Simulation summary

At the PET-OMat-S (machine-learned potential) level, rhombohedral ZrNb4N5 in No. 166 (P = 6 GPa) shows an average volume per atom of 11 Å3/atom.